DFT results

At the HSE06 hybrid DFT level, the Cu_Pd defect in Ca2PdH4 (space group I4/mmm) (substituted fraction x = 1/5) shows a theoretical largest spacing between adjacent energy levels near the Fermi level of 0.797 eV and a theoretical energy of the lowest unoccupied state relative to the highest occupied state of 0.000 eV. According to DFT (PBEsol), a (0001) slab of americium(III) chloride (AmCl3) (space group P6_3/m) (8.2 Å thick film) has a surface formation energy of 0.3 J/m2. At the r2SCAN+D3(BJ) level, a nanosheet of ordered Hf0.5Ti0.5S2 (space group C2/m) (3L) shows a cleaving energy of 0.4 J/m2. According to DFT (PBEsol), Ag9Cu (space group Pmmm) has a density of states within about 0.2 eV of the Fermi energy of 0.250 states/eV per atom. At the HISS level, BaAl2Te4 (space group P4/nbm) shows a theoretical band gap of 2.6 eV. At the DFT-LDA level, SnGeSeTe (space group Cc) (remark: doubtful: it includes the strain energy of another functional's geometry) shows a formation enthalpy of -0.3 eV per atom. According to r2SCAN meta-GGA, the Au_Nb defect in Heusler NbRu2Al (substituted fraction x = 1/8) has a lattice parameter along the a axis of 6.152 Å, a mean dopant-site bond length (CN = 8) of 2.684 Å and a lattice volume change on a per-atom basis of -0.102 %. According to DFT (PBEsol), Pt3Cu4(100) (space group I4/mmm) (6.8 Å thick film) has a workfunction of 4.9 eV. At the r2SCAN meta-GGA level, Ni3PtSi4 (space group Pm) shows a crystallographic density Dx of 7.888 g/cm3, a mean nearest-neighbour (NN) spacing of 2.300 Å, a lattice parameter along the a axis of 5.232 Å, a b of 3.406 Å, a c lattice constant of 5.712 Å and a conventional-cell β of 90.21 deg. At the r2SCAN meta-GGA level, the Ag_Pd defect (site 3 of 3) in Pd5Zn6 (space group C2/m) (substituted fraction x = 1/15) shows a density of states within about 0.4 eV of the Fermi energy of 0.300 states/eV per atom. At the DFT (PBEsol) level, the (11-20) surface of YCuP (space group P-6m2) (9.7 Å film) shows a density of states within about 0.2 eV of the Fermi energy of 0.588 states/eV per atom. At the DFT (PBEsol) level, K2PuCl6(110) (space group C2/m) (5.9 Å thick film) shows a magnetic moment per atom of 0.4 Bohr magnetons per atom. According to DFT (PBEsol), a neutral vanadium-on-Ta antisite in TaNb4VN6 (space group R3) (pure-element reservoirs, 48-atom supercell) has a defect formation enthalpy ΔHf of 0.3 eV. At the DFT-LDA level, Sr2PbSnO (space group P4/mmm) shows a Debye temperature from elastic wave velocities of 240.9 K. At the TM level, CaPtP (space group Pmc2_1) (remark: doubtful: it includes the strain energy of another functional's geometry) shows a formation enthalpy of -1.1 eV per atom. At the MS1 level, a film with its surfaces parallel to the (0001) planes of Sc4Co2Au (with a thickness of about 14 Å, orientation given in the ordered crystal's own axes) shows a density of states within about 0.2 eV of the Fermi energy of 0.588 states/eV per atom. According to DFT-LDA, the Ti_In defect in InGaAl2P4 (space group Amm2) (substituted fraction x = 1/4) (remark: doubtful: it includes the strain energy of another functional's geometry) has a ΔE_sub of 0.2 eV. At the DFT-LDA level, the W_Ti defect in Ti4Cu3O12 (space group Im-3) (substituted fraction x = 1/8) shows a density of states within about 0.4 eV of the Fermi energy of 0.346 states/eV per atom. At the DFT (PBEsol) level, a neutral Li interstitial in TlGeSbBr6 (space group P312) (27-atom cell) (remark: doubtful: the moment doesn't fit the electron count, so bands are partly filled on this k-mesh) shows a total spin moment per cell of 0.735 μ_B and a largest on-site spin moment of 0.076 μ_B. At the HSE12s level, a neutral La vacancy (next to 5 P and 1 Sb) in La5P4Sb (space group C2/m) (30-atom cell) shows a density of states within about 0.4 eV of the Fermi energy of 0.386 states/eV per atom. According to r2SCAN meta-GGA, the Mo_Ta defect in barium metatantalate (BaTa2O6) (space group C2/m) (substituted fraction x = 1/12) has a ΔE_sub of 4.0 eV. At the HSE06 hybrid DFT level, InAl3AsSb3(010) (space group Cm) (4.3 Å thick film) shows a theoretical band gap of 2.1 eV. At the HISS+SOC level, KHBr2(100) (space group I4/mcm) (3.6 Å thick film) shows an ionization energy of 7.9 eV. At the HSE06 hybrid DFT level, ScCoH3(100) (space group Cmcm) (5.2 Å thick film) shows a theoretical band gap of 0.0 eV.